Calculated properties

Within DFT-PBEsol, the Sc2Ir3Zn (10-10) surface (P-3m1) (11.5 Å slab) is found to have a surface energy σ of 2.26 J/m^2.
Within r2SCAN+rVV10, an ultrathin sheet of AcFBrI (remark: doubtful) is found to have an ionization potential (IP) of 7.01 eV.